Computed values

Calculations on an In atom (bonded to 5 O; 2.92 Å from the defect) at interstitial H (charge +1; as a hydroxyl; nearest metals Ga at 2.4 Å, In at 2.5 Å, In at 2.7 Å, In at 2.9 Å and In at 3.0 Å) in InGaZnO4 in the amorphous state with HSE06 on r2SCAN geometries (remark: such values missed their lab check, which had only other elements; a learned potential made the glass; the sign means little, as η is near 1) yield a nuclear quadrupole interaction constant C_Q(¹¹⁵In) of -301 MHz.
With r2SCAN with semicore states, we obtain for an In atom (bonded to 6 O at 2.09 to 2.43 Å) in In-Ga-O in the amorphous phase (In:Ga at. ratio 1:1) (defect-free, quenched sample 4) (remark: such values missed their lab check, which had only other elements; a learned potential made the glass) a nuclear quadrupole interaction constant C_Q(¹¹⁵In) of -175 MHz.
With LAK on r2SCAN geometries, we obtain for an In atom (bonded to 5 O; 3.71 Å from the defect) at an O vacancy (charge +2; the missing O was bonded to 3 In; nearest metals In at 2.5 Å, In at 2.7 Å, In at 2.8 Å, In at 2.9 Å and In at 3.6 Å) in In2O3 in the amorphous state (remark: such values missed their lab check, which had only other elements; a learned potential made the glass) a nuclear quadrupole interaction constant C_Q(¹¹⁵In) of 226 MHz.
Calculations on an In atom (bonded to 5 O at 1.99 to 2.40 Å) in a-In–Ga–Zn–O with cation ratio In:Ga:Zn = 4:1:1 (defect-free, quenched sample 2) with r2SCAN (remark: such values missed their lab check, which had only other elements; a learned potential made the glass) yield a nuclear quadrupole interaction constant C_Q(¹¹⁵In) of 369 MHz and an EFG asymmetry parameter η of 0.30.
With r2SCAN with semicore states, we obtain for an In atom (bonded to 5 O at 2.12 to 2.34 Å) in a-In–Ga–Zn–O with cation ratio In:Ga:Zn = 3:1:2 (defect-free, quenched sample 7) (remark: such values missed their lab check, which had only other elements; a learned potential made the glass) a nuclear quadrupole interaction constant C_Q(¹¹⁵In) of 143 MHz.
Calculations on an In atom (bonded to 5 O; 3.00 Å from the defect) at interstitial H (charge -1; as H on metal; nearest metals In at 1.8 Å, In at 2.0 Å, Ga at 2.8 Å, In at 3.0 Å and Ga at 3.7 Å) in In-Ga-O in the amorphous phase (In:Ga at. ratio 3:1) with r2SCAN (remark: such values missed their lab check, which had only other elements; a learned potential made the glass; usually not the lowest form at this charge) yield a nuclear quadrupole interaction constant C_Q(¹¹⁵In) of 305 MHz and an EFG asymmetry parameter η of 0.65.
With r2SCAN, we obtain for an In atom (bonded to 5 O; 3.64 Å from the defect) at an O vacancy holding two H (charge +2; as one H on metal and a hydroxyl; the missing O was bonded to 3 In and 1 Ga; nearest metals Ga at 1.8 Å, In at 2.3 Å, In at 2.3 Å, In at 2.3 Å and In at 3.5 Å) in amorphous In-Ga-Zn oxide (In:Ga:Zn = 5:1:3) (remark: such values missed their lab check, which had only other elements; a learned potential made the glass) a nuclear quadrupole interaction constant C_Q(¹¹⁵In) of 142 MHz and an EFG asymmetry parameter η of 0.52.
With LAK on r2SCAN geometries, we obtain for an In atom (bonded to 5 O and 1 H; to 6 O without the defect; 2.02 Å from the defect) at an O vacancy holding two H (charge 0; as two H on metals; the missing O was bonded to 4 In; nearest metals In at 1.9 Å, In at 2.4 Å, In at 2.6 Å, In at 3.5 Å and In at 3.6 Å) in a-In–Ga–Zn–O with cation ratio In:Ga:Zn = 2:1:1 (remark: such values missed their lab check, which had only other elements; a learned potential made the glass; includes a lasting rearrangement of the glass) a nuclear quadrupole interaction constant C_Q(¹¹⁵In) of 127 MHz.